Simulation summary

When NiCo3Ir [No. 160] is calculated with BEEF-vdW, the net magnetization is 1.20 μB/atom.